Computed values

gaseous RuH(OC6H5)(dmbd)(CO)2, dmbd: 2,3-dimethylbutadiene by ωB97X-V -> μ 3.71 D
amorphous HfO₂ with 6.7 OH groups/nm², C atom (bonded to 2 H, C and Ga; one of 3 alike) of intact adsorbed GaEt3, adsorbed at an areal density of 0.84/nm² by r2SCAN on r2SCAN+rVV10 geometries (remark: one small patch, and a learned potential made the glass) -> ground-state Bader charge of C -0.33 e, final-state Bader charge of C, including the core-hole charge -1.16 e, Bader electrons gained by the adsorbate upon core-hole creation (overestimates the charge transfer) 0.11, highest minus lowest initial-state C 1s core-level shift (CLS) among like atoms 0.06 eV
amorphous mixed oxide of indium, gallium and zinc in the atomic proportions 5:1:3, In atom (with a share of the trapped electrons; neighbours O at 2.12, 2.33 and 2.40 Å; H at 2.43 Å; nearest metal In at 2.84 Å; 1.89 Å from the defect) at an O vacancy holding one H (charge -1; as H on metal; the missing O was bonded to 3 In and 1 Zn; nearest metals In at 1.9 Å, Zn at 2.3 Å, In at 2.3 Å, In at 2.5 Å and In at 3.7 Å) by HSE06 on r2SCAN geometries (remark: such values missed their lab check, which had only other elements; a learned potential made the glass; it may ionize in a larger cell; metals trap two of the electrons, and in HSE06 such forms are almost never as stable as charge +1) -> ¹¹⁵In quadrupolar coupling constant C_Q -439 MHz, quadrupole asymmetry parameter η 0.55
gas-phase dissociation ZnMe(NHMe)⁺ → Zn(NHMe) + CH3⁺ by ωB97M-V//ωB97X-D3(BJ) (remark: not checked against measurements) -> 0 K dissociation energy 5.17 eV